{"compound": "LiHoC2O6", "space_group": "R-3, no. 148", "method": "r²SCAN", "volume [Å3/atom]": 11}
{"compound": "copper(II) sulphide", "space_group": "F-43m, no. 216", "method": "r²SCAN", "magnetization M [μB per atom]": 0.0}
{"compound": "Bi2Sb2Te3", "space_group": "R-3m, no. 166", "method": "r²SCAN", "magnetization M [μB per atom]": 0.0}
{"compound": "K2GeTeO6", "space_group": "P-31c, no. 163", "method": "a learned potential, on a structure that the potential relaxed and DFT didn't", "MLIP-relaxed volume (no DFT relaxation) [Å3/atom]": 14.72, "MLIP formation energy (MLIP-relaxed structure, no DFT relaxation) [eV/atom]": -1.624, "MLP-predicted formation energy with respect to competing phases for a structure relaxed by the MLP only, without DFT [meV/atom]": 133}
{"compound": "Rh2LiSb", "space_group": "Fm-3m, no. 225", "method": "r²SCAN", "magnetization M [μB per atom]": 0.0}
{"compound": "tetragonal PbTiO3", "space_group": "P4mm", "method": "GGA-PBEsol", "enthalpy of formation [eV/atom]": -2.4, "measured": "formation enthalpy -1198.7 kJ/mol (macedonite, 298.15 K)"}
{"compound": "HgPd", "space_group": "P4/nmm, no. 129", "method": "r²SCAN", "enthalpy of formation [eV/atom]": -0.1, "measured": "HgPd (P4/mmm): formation enthalpy -11.3 kcal/mol"}
{"compound": "Li6NI3", "space_group": "R-3", "method": "HSE06+D3", "volume [Å3/atom]": 20}
{"compound": "Pt3CaAs", "space_group": "I4mm, no. 107", "method": "r²SCAN", "theoretical density [g/cm³]": 12.64, "formation energy with respect to competing phases [meV/atom]": 37, "atomization energy per atom [eV/atom]": 5.18, "DOS at EF [per eV per atom]": 0.56}
{"compound": "Au3Rb3P2", "space_group": "R-3m, no. 166", "method": "an optimally tuned hybrid (PBE-based)", "short-range HFX fraction αSR (tuned) [%]": 20.4, "spread of the Wannier function used for tuning [Å²]": 3.78}
{"compound": "Zr2BaP3", "space_group": "P-3m1, no. 164", "method": "isotropic Eliashberg theory in PBEsol", "Tc (isotropic Migdal–Eliashberg) [K]": 0.2}
{"compound": "thallium pyrovanadate", "space_group": "P-3m1, no. 164", "method": "evGW0", "calculated energy band gap [eV]": 4.3}